DFT results

Within PBEsol, Mn₃Al₅ (P4/mmm) is found to have a mean density of states in a window of roughly ±0.2 eV centred on EF of 0.728 states/eV per atom, a spin polarization near the Fermi level of -78.44 %, an isotropic shear modulus μ (Hill approximation) of 48.03 GPa, a modulus of elasticity (Hill average) of 130.3 GPa, a second-order elastic constant C11 of 177.9 GPa and a second-order elastic constant C12 of 174.1 GPa.
Within LDA, Zr₄NiIrGe₂Si₂ (Cm) is found to have a mean density of states in a window of roughly ±0.2 eV centred on EF of 0.513 states/eV per atom.
LaCoAl₆ (P4/mmm) was studied in LDA, where its mean density of states in a window of roughly ±0.2 eV centred on EF equals 0.418 states/eV per atom.
Within GAM, W₃Cu₂Al₄ (C2/m) is found to have a mean density of states in a window of roughly ±0.2 eV centred on EF of 0.649 states/eV per atom.